Formula, Symmetry, Case, Functional, Calculated electronic band gap [eV], experiment
inverse spinel MgGa2O4, Imma, -, DFT (PBEsol), 2.37, -
1T-stannic selenide, P3̄m1, +3% axial strain in the [11̄00] direction, revPBE+D3(BJ), 0.00, unstrained SnSe2 (P-3m1): band gap 1.02 eV
HfO2, P42/nmc, "+2% uniaxial strain along [001], other dimensions held", GW (G0W0@PBE), 6.18, unstrained HfO2 (phase not stated): band gap 6.0 eV
Mg₂Zn₄SSe₅, P3m1, biaxially strained by -0.8% in the (0001) plane, HSE06@PBE, 2.46, -
YPaO₄, I4₁/amd, -, r2SCAN meta-GGA, 3.22, -
CrTaC₂, R3̄m, moments aligned ferromagnetically, r2SCAN meta-GGA, 0.00, -
ordered In₀.₅Al₀.₅ScO₃, R3, -, HSE06 hybrid DFT, 5.49, -
ordered Ta₀.₅Nb₀.₅MoS₄, Pm, -3.6% axial strain in the [010] direction, rVV10, 0.00, -
ordered Mg₀.₅Zn₀.₅Te, Cm, -, DFT (PBE), 1.28, -
Y₃In₅N₈, Cmm2, biaxially strained by -1.2% in the (001) plane, DFT (PBE), 1.33, -
Ag₂CdPb, F4̄3m, -, revPBE, 0.00, -
cubic CsPbF3, Pm-3m, -, r2SCAN+D3(BJ), 3.06, -